GaZnTi₂ (P4/mmm), neutral gallium-on-zinc antisite defect, 32-atom supercell, referenced to the pure elements by BEEF-vdW (remark: doubtful: it includes the strain energy of another functional's geometry) -> formation energy -0.50 eV
NaK₂I₃ (Immm), neutral sodium vacancy defect, 30-atom supercell, referenced to the pure elements by DFT (PBEsol) -> formation energy 3.69 eV